Calculations on OZn in P3m1, No. 156 (+2.4% uniaxial strain along [11-20], other dimensions held) with r²SCAN yield a mean NN distance of 1.990 Å, a shortest O–neighbor distance in the first coordination shell of 1.988 Å and a maximum distance from O to its first-shell neighbors of 1.995 Å.